Calculations on MgAl₂Te₄(001) (I-4) (outermost layer a half-occupied layer of Al, subsurface 2 Te, from the bulk band edges) with r2SCAN+rVV10 yield an ionization potential (IP) of 6.66 eV.

Calculations on the (130) surface of SnO (Pmn21) (ending in O (out of SnO) over Sn (out of SnO) and SnO) with r2SCAN+rVV10 yield a calculated band gap energy at the crystal face of 1.66 eV.

Calculations on N on Te's site in Ga2GeTe (I-42d) (in the growth that favours it most) with r2SCAN+rVV10 with HSE06 band edges yield a formation energy in the 0 charge state with the Fermi level at the valence band maximum of 2.58 eV and a formation energy in the -1 charge state with the Fermi level at the valence band maximum of 2.60 eV.

With DFT (r2SCAN), we obtain for Ca₃Pt₇Al₂(0001) (R-3m) (outermost layer a half-occupied layer of Pt, subsurface Ca) a work function of 3.26 eV.

With r2SCAN with HSE06 band edges, we obtain for Mg vacancy in MgSiO3 (Pbca) (site 8c at 0.14 0.12 0.51) a (-/2-) double acceptor level above the valence band of 2.93 eV and a (-/2-) double acceptor level below the conduction band of 3.84 eV.

With DFT (r2SCAN), we obtain for Co₃Pt₅(100) (P4/mmm) (outermost layer CoPt₃, subsurface Co₂Pt₂ and, on the other side, outermost layer Co₂Pt₂, subsurface CoPt₃) an average surface energy of 2.13 J/m² and an average isotropic surface stress (positive = tensile) of 1.1 N/m.

With r2SCAN+rVV10, we obtain for the (10-10) surface of wurtzite ZnTe (P63mc) (ending in ZnTe over ZnTe, from the bulk band edges) an ionization potential (IP) of 5.35 eV. Measurements on ZnTe (F-43m) find an ionisation energy of 5.79 eV.

With DFT (r2SCAN), we obtain for BaAl₂Si₂(001) (Cmcm) (outermost layer a half-occupied layer of Ba, subsurface Si) a Δz of surface Ba (positive away from the slab center) of -0.19 angstrom.

Calculations on YSi₃(110) (I4/mmm) (outermost layer a half-occupied layer of YSi₂, subsurface Si) with DFT (r2SCAN) yield a surface energy per unit area of 1.10 J/m².

With DFT (r2SCAN), we obtain for Si(CN₂)₂(100) (Pn-3m) (outermost layer a half-occupied layer of Si, subsurface 2 N, from the bulk band edges) an ionization potential (IP) of 7.71 eV.

Calculations on P replacing S (P_S) in Ba₃TiS₅ (I4/mcm) (site 16l at 0.15 0.65 0.35) with r2SCAN+rVV10 with HSE06 band edges yield a no. of unpaired electrons for defect charge +2 of 1, a no. of unpaired electrons for defect charge +1 of 0.00 and a no. of unpaired electrons for defect charge -1 of 0.00.

With r2SCAN+U+rVV10, we obtain for Ti₃SIBr₆ (P3m1) a net moment μ_net of the free-standing layer of 3 μB per formula unit, a geometric thickness of one layer (without vdW radii) of 3.24 angstrom, an interlayer spacing in the crystal of 6.30 angstrom and a shortest interatomic distance between layers of 3.79 angstrom.

With DFT (r2SCAN), we obtain for Cu₂CdSiSe₄(001) (I-42m) (outermost layer a half-occupied layer of Cu, subsurface 2 Se) a surface energy per unit area of 0.30 J/m².

Calculations on clathrate-II CsNa₂Si₁₇(100) (outermost layer a half-occupied layer of Na, subsurface 2 Si) with DFT (r2SCAN) yield a surface energy per unit area of 0.87 J/m².

Calculations on Se vacancy in Cu2CdSiSe2S2 (C2) with r2SCAN with HSE06 band edges yield a (2+/0) transition level above the valence band of 0.30 eV, a (2+/0) transition level below the conduction band of 1.56 eV, a (0/-) acceptor level above the valence band of 1.73 eV and a (0/-) acceptor level below the conduction band of 0.14 eV.

With hybrid DFT (HSE06), we obtain for Ag on the Zn site (Ag_Zn) in AgZn₃InS₅ (P1) (site 1a at 0.5 0.34 0.01) (remark: further charges may be stable) a (0/-) acceptor level above the valence band of 0.39 eV and a (0/-) acceptor level below the conduction band of 2.01 eV.

With DFT (r2SCAN), we obtain for Pt₃In₂(10-10) (P6₃/mmc) (outermost layer a half-occupied layer of In, subsurface 4 Pt) a surface energy per unit area of 1.38 J/m².

Calculations on the (100) surface of Ni3Pt (P4/mmm) (ending in half a plane of Ni over NiPt) with DFT (r2SCAN) yield a work function of 4.53 eV.

With PBE0, we obtain for the N–S complex (Nᵢ–S_N) in wurtzite AlN (remark: the host may rearrange around S_N–N_i(-2)) a (0/2-) transition level above the valence band of 4.91 eV.

Calculations on N replacing Te (N_Te) in Zn₄Te₃Se (P-43m) with r2SCAN+rVV10 with HSE06 band edges yield a (0/-) acceptor level above the valence band of 0.08 eV and a (0/-) acceptor level below the conduction band of 2.00 eV.

With DFT (r2SCAN), we obtain for the (10-2) surface of La2SiO5 (P21/c) (ending in O over O and O, from the bulk band edges) an ionization potential (IP) of 6.65 eV.

With DFT (r2SCAN), we obtain for a neutral V vacancy in Ba3V2O8 (R-3m) (V-rich) a formation enthalpy of 13.29 eV.

With r2SCAN+U, we obtain for Ca₄NiO₆(10-11) (R-3c) (outermost layer Ca, subsurface O and, on the other side, outermost layer O, subsurface 2 Ca) an average surface energy of 1.38 J/m², an occupied surface-state level above the bulk VBM of 0.59 eV, an energy of the lowest unoccupied surface state below the CBM of 0.29 eV and an average isotropic surface stress (positive = tensile) of 0.8 N/m.

Calculations on a (010) slab of calciborite (CaB₂O₄) (outermost layer O, subsurface Ca, from the bulk band edges) with DFT (r2SCAN) yield an ionization potential (IP) of 6.77 eV.